beta-Ga2O3, C on the O site (C_O), 0 charge state, 3-fold coordinated O site, Cs symmetry | PBEsol at r2SCAN's lattice | length of the defect's C-O bond: 1.571 Å
rutile SnO2 (P42/mnm), vanadium (V, which isn't a vacancy) on Sn's site | G0W0@r2SCAN + r2SCAN relaxation energies (remark: less sure for a partly filled d or f shell; the host's gap may be too narrow; not converged with the cell's size; not checked against measurements) | (0/+1) donor level above the valence band: 1.61 eV
1,3-cyclohexadiene adsorbed on Rh(111), chd: 1,3-cyclohexadiene | optB88-vdW//rev-vdW-DF2 (remark: the same calculation in rev-vdW-DF2 missed its lab check) | chemisorption or physisorption energy (negative if bound): -2.30 eV | formation energy (reference species: CH4(g), H2(g)): 4.20 eV
gaseous SnF2(OH), name: difluoro(hydroxo)tin | ωB97M-V//ωB97X-D3(BJ) | energy change on structural relaxation of the cation after vertical ionization: -1.06 eV | negative-ion energy change on relaxing from the neutral's geometry: -0.71 eV
aluminum-doped HfO2, monoclinic P21/c polymorph, 12.5% cation-site substitution, 3.12% of O sites vacant as compensation, film constrained in plane to the (001) net of the polar phase, biaxially strained by 0%, own lowest-energy orientation, alloy modeled by one Hf28Al4O62 SQS | DFT-PBEsol (remark: not checked against measurements) | tr(ε^S)/3 (static, relative): 18.3 | clamped out-of-plane static dielectric constant with the long axis normal to the film and the 2-fold axis in-plane: 15.1 | mean high-frequency relative permittivity: 4.80 | smallest principal value of εr^S (static): 15.0 | intermediate principal value of the clamped static dielectric tensor: 19.0 | largest principal static dielectric constant at fixed strain: 20.9
adlayer of CuCp on Al-terminated θ-CuAl2(001), cell cross-section 1.83 nm^2 | rev-vdW-DF2 (remark: not checked against measurements; lies above a mixture of thinner and denser layers in rev-vdW-DF2) | mean reaction energy per adsorbate for forming the adlayer from Cu(s), CH4(g) and H2(g), at 1.1 nm⁻²: 5.31 eV | mean reaction energy per adsorbate for forming the adlayer from Cu(s), CH4(g) and H2(g), at 2.2 nm⁻²: 5.34 eV
CaPb (P4/mmm), r2SCAN structure | LAK + Boltzmann transport with a constant mean free path (remark: not checked against measurements; the lattice has imaginary phonons at 295 K in one or more functionals) | transverse ordinary magnetoresistance Δρ/ρ0 (three-axis mean, B × mean free path = 100 T·nm): 1.3 % | transverse ordinary magnetoresistance Δρ/ρ0 (three-axis mean, B × mean free path = 1000 T·nm): 29 % | orbital Δρ∥/ρ0 averaged over three axes at Bℓ = 100 T·nm: 0.37 % | orbital Δρ∥/ρ0 averaged over three axes at Bℓ = 1000 T·nm: 10 %
a-SiO2 with a surface OH coverage of 4.1 per nm², reaction C3H9Si* + NH3 → C3H11NSi + H* at a full inhibitor layer of (dimethylamino)trimethylsilane (bound by SiMe3(NMe2) + H* → SiC3H9* + C2H7N; 2.8 per nm²), 1.45 nm² supercell, gas pressure 10 Pa | transition-state theory on optB88-vdW//r2SCAN+rVV10 (remark: r2SCAN+rVV10 missed its lab check on layers' densities and losses; one patch of a glass that a learned potential made; the slab has a lower form) | Ea(from adsorbed state, 250 °C) in the Arrhenius rate law: 1.28 eV | common logarithm of the forward reaction rate coefficient (per second, from the adsorbed state) at 250 °C: -1.8 | log10(k_−1/s⁻¹) for the reverse step at 250 °C: 4.4 | Arrhenius activation energy for desorption of the gaseous product at 250 °C: 0.96 eV | decadic logarithm of the rate constant for release of the gaseous product from the surface in s⁻¹ at 250 °C: 9.0 | decadic logarithm of the reaction probability per incident molecule at 250 °C: -14.1
clean Si(001)-(2×1) surface with a nearby P atom in the nearest equivalent top site without a bond to the reaction site, reaction AsH3(g) → AsH2* + H* (dissociative adsorption) at the two atoms of one dimer (bare Si and bare Si), periodic surface cell, 2.36 nm² | transition-state theory on r2SCAN+rVV10 (remark: this method missed its lab check on barriers; the adsorbed state is at another site) | log10 of the rate constant in s⁻¹ from the adsorbed state at 400 °C: 8.2 | log10 of the rate constant in s⁻¹ from the adsorbed state at 600 °C: 9.2 | log10 of the rate constant in s⁻¹ from the adsorbed state at 800 °C: 9.9 | log10 of the rate constant in s⁻¹ from the adsorbed state at 1000 °C: 10.3
amorphous WO3 with 4.1 OH per nm² (a model of tungsten's native oxide), tetrakis(dimethylamido)hafnium adsorbed on a full inhibitor layer of acetic acid (bound by AcOH + OH* → C2H3O2* + H2O; 3.4 per nm²), less one molecule per cell,, 1.46 nm² cell | HSE06-D3(BJ)//r2SCAN+rVV10 (remark: not checked against measurements; one patch of a glass that a learned potential made) | molecular adsorption energy, E(surface + molecule) − E(surface) − E(molecule): -1.45 eV
the reaction Rh(CH2CHCH2)2* → Rh(CH2CHCH2)* + CH2CHCH2* on Al/Rh-terminated RhAl(110) | r2SCAN+rVV10//rev-vdW-DF2 (remark: this method puts whole depositions too far uphill) | reaction energy with each species adsorbed separately: 0.16 eV
gas-phase dissociation GaF3(py) → GaF2(py) + F, py: pyridine | B2GP-PLYP-D3(BJ)//ωB97X-D3(BJ) (remark: not checked against measurements) | dissociation energy at 0 K: 5.70 eV